Simulation summary

aluminum nitride, tin replacing aluminum, net charge +1 e by DFT-r2SCAN => d_Sn–N (3 nearest N) 2.03 Å, harmonic tin–nitrogen stretch constant for the 3 closest nitrogen atoms 13.8 eV/Å², interatomic distance r(Sn–N) to the 4th closest N atom 2.05 Å, Sn–N stretching force constant for the 4th nearest N atom 12.2 eV/Å²
β-silicon nitride, tin replacing silicon, uncharged by DFT-PBEsol (remark: its small supercell probably lowers the symmetry) => d_Sn–N (3 nearest N) 1.97 Å, harmonic tin–nitrogen stretch constant for the 3 closest nitrogen atoms 17.3 eV/Å², interatomic distance r(Sn–N) to the 4th closest N atom 1.99 Å, Sn–N stretching force constant for the 4th nearest N atom 15.7 eV/Å²